First-principles data

Calculations on the reaction OH* + AcOH → OAc* + H2O (AcOH = acetic acid) on a-SiO2 with a surface OH coverage of 4.1 per nm² (slab cell with a surface area of 1.45 nm²) with rev-vdW-DF2//r2SCAN+rVV10 (remark: r2SCAN+rVV10 missed its lab check on barriers; one patch of a glass that a learned potential made; the slab has a lower form) yield an activation barrier (from the adsorbed state) of 1.09 eV and a transition-state energy (relative to the separated reactants) of 0.04 eV.
Calculations on the etch step (*Si)3Si• + SF6(g) → (*Si)3SiF + SF5(g) (the dangling bond taking F from SF6) on Si(111):F with one F per top Si (A = 1.15 nm² per surface cell) with HSE06-D3(BJ)//r2SCAN+rVV10 with a CCSD(T) cluster correction (remark: this method missed its lab check on barriers; semilocal DFT tends to lower or remove radicals' barriers) yield an activation barrier (from the adsorbed state) of 0.97 eV, a transition-state energy (relative to the separated reactants) of 0.80 eV, a reverse barrier (from the adsorbed products) of 2.09 eV and an overall barrier (largest rise from any state to a later one, desorption included) of 0.97 eV.